First-principles data

We ran GW (G0W0 from r2SCAN) on tetragonal AlB2P2As (space group I-4m2) ((001)-plane biaxial strain: +1%) and found that its calculated direct gap Eg,dir is 1.553 eV.
When tetragonal Ti4IrCu3 (space group P4mm) is calculated with HSE06, the DOS near EF (about ±0.2 eV) is 0.493 states/eV per atom.
When tetragonal LaAuGa6 (space group P4/mmm) ((100)-plane biaxial strain: -1%) is calculated with r²SCAN, the unit cell dimension c is 7.633 Å, the mass density is 8.027 g/cc, the average distance from each atom to its closest neighbor is 2.640 Å, the shortest center-to-vertex distance in the Au coordination polyhedron is 2.620 Å, the maximum first-shell Au–neighbour separation r_max is 2.648 Å and the out-of-plane strain normal to (100) is 1.106 %.
When orthorhombic TiRu2RhAl2 (space group Cmmm) (ε_[010] = +1.2%, uniaxial) is calculated with AM05, the DOS near EF (about ±0.2 eV) is 0.426 states/eV per atom.
When trigonal PdPtSb2 (space group P-3m1) is calculated with OFR2, the DOS near EF (about ±0.4 eV) is 0.487 states/eV per atom.
We ran PBEsol on BaRh3Ge2 (space group P6/mmm) and found that its B0 is 142 GPa.
We ran HSE06 on hexagonal BaRh3B2 (space group P6/mmm) and found that its mean atomic volume is 13.8 Å^3/atom.
When rhombohedral Sc2PC (space group R-3m) is calculated with MACE-MPA-0 (machine-learned potential), the mean atomic volume is 15.5 Å^3/atom.